r²SCAN+rVV10 on rescaled rev-vdW-DF2 geometries gives inward diffusion of H at the Ir(111) surface (the most weakly bound atom of an adsorbed layer of 10.3 H atoms/nm² (6 per cell), with the others left on the surface, from its most stable site up to 2.15 Å deep to that 2.15 to 4.3 Å deep) (remark: not checked against measurements; metastable, as a structure with another adatom moved lies lower; not the effective barrier, as the route passes a lower minimum that would trap the atom) a transition-state energy relative to the initial state, excluding zero-point energy of 0.30 eV.